Calculations on Cs2KLaF6 [P21/c] with r²SCAN yield a magnitude of the K quadrupole coupling constant of 0.454 MHz, a highest zero-field quadrupole resonance frequency of the K nuclei of 0.240 MHz, a lanthanum electric field gradient (V_zz) of 1.97 ×10²¹ V/m², an electric field gradient asymmetry η at the lanthanum nucleus of 0.56, a magnitude of the La quadrupole coupling constant of 9.79 MHz and a highest zero-field quadrupole resonance frequency of the La nuclei of 2.03 MHz. Calculations on NbVPd [P-1] with r²SCAN yield a stiffness coefficient c24 of 2.8 GPa, a stiffness coefficient c25 of -4.0 GPa, a stiffness coefficient c26 of -16.2 GPa, a stiffness coefficient c34 of -3.8 GPa, a stiffness coefficient c35 of 0.2 GPa and a stiffness coefficient c36 of 18.7 GPa. Calculations on V2MnIr2CuGa2 [P-4m2] with r²SCAN yield a PDOS(E_F) of vanadium 3d orbitals per eV per atom of V of 0.76, a PDOS(E_F) of manganese 3d orbitals per eV per atom of Mn of 0.51, a PDOS(E_F) of iridium 5d orbitals per eV per atom of Ir of 0.22, a PDOS(E_F) of copper 3d orbitals per eV per atom of Cu of 0.054, a PDOS(E_F) of gallium 4s orbitals per eV per atom of Ga of 0.012 and a PDOS(E_F) of gallium 4p orbitals per eV per atom of Ga of 0.090. Calculations on Sr4AlBi4 [P42/nmc] with r2SCAN+rVV10 yield an E_f of -0.89 eV per atom. Calculations on La2RhAgBi4 [P-4m2] with r2SCAN+rVV10 yield an imaginary dielectric function ε_2 (interband only) at 3 eV of 11 and an imaginary dielectric function ε_2 (interband only) at 5 eV of 7.4. Calculations on CsScPo2 [P63/mmc] with r2SCAN+rVV10 shifted to the HSE06 gap yield a n(E ⊥ c) at 589 nm of 3.77 and a n (E ∥ c, λ = 589 nm) of 3.20. With r²SCAN, we obtain for Sr2MgCu3Sb4 [P-4m2] a magnitude of the Mg quadrupole coupling constant of 1.63 MHz and a highest zero-field quadrupole resonance frequency of the Mg nuclei of 0.490 MHz. With r2SCAN+rVV10, we obtain for Cs2Be2AsP [Cm] a hole effective mass along b of 0.16 m_e and a m* of holes at 11° from the normal to (001) of 19 m_e. With r2SCAN shifted to the HSE06 gap, we obtain for Sr3SnBr4F4 [P4mm] a refractive index n (λ → ∞) of 1.91, an optical dielectric constant of 3.64, a refractive index n (λ = 589 nm) of 1.96, a birefringence Δn at long wavelengths of 0.082, an optical anisotropy Δn (589 nm) of 0.096 and a ν_d of 23. With r2SCAN shifted to the HSE06 gap, we obtain for Ca2Al2O5 [Fmmm] a n_a(589 nm) of 1.76, a refractive index n along [010] at λ = 589 nm of 1.77 and a n (E ∥ c, λ = 589 nm) of 1.78. With r²SCAN, we obtain for Sr4Nb2O9 [Immm] a hull distance of 67 meV atom⁻¹, an E_coh per atom of 6.16 eV per atom and a density of 4.99 g cm⁻³. Calculations on the 99Ru Mössbauer spectrum of La3RuAl3Sn2 [P-62m] with r²SCAN yield a Ru Mössbauer isomer shift with respect to ruthenium metal of -0.23 mm/s, an eQV_zz(Ru) of -0.27 mm/s, a ruthenium electric field gradient (V_zz) of -3.46 ×10²¹ V/m² and an electric field gradient asymmetry η at the ruthenium nucleus of 0.00.